DFT results

- HfTa2C3 (space group Immm), (001) surface, 14.4 Å film: PBEsol density of states within about 0.2 eV of the Fermi level 0.293 states/eV per atom
- LaSb, (001) film, about 13 Å thick: PBE density of states within about 0.2 eV of the Fermi level 0.101 states/eV per atom
- L10 AgAu (space group P4/mmm), (101) surface, 9.6 Å film: PBE density of states within about 0.2 eV of the Fermi level 0.312 states/eV per atom
- Si₂CGe (space group R3m), (11-20) face, film thickness 5.3 Å: PBEsol density of states within about 0.2 eV of the Fermi level 0.472 states/eV per atom